According to DFT (r2SCAN), Sn2CoMgO6 [R3, rhombohedral] has an energy of formation of -1.91 eV per atom. According to PET-OMat-S (machine-learned potential), In8Rh4Ru2SrBa [P2/m, monoclinic] has an energy of formation of -0.26 eV per atom.